First-principles data

Calculations on the (01-13) surface of LuCuSe2 in P3m1 with DFT-r2SCAN yield a surface energy σ of 0.5 J/m².
Calculations on the orthorhombic Tl₂TiO₃ (1 0 1) surface in Pnma with r2SCAN+rVV10 yield a surface energy σ of 0.3 J/m².
With DFT-PBEsol, we obtain for the cubic Ba₂IrTaO₆ (1 1 1) surface in Fm3̄m a surface energy σ of 1.5 J/m².
With DFT-r2SCAN, we obtain for a (1 0 1̄)-oriented surface of monoclinic Sr₈O₇(O₂) in C2/c a surface energy σ of 0.6 J/m².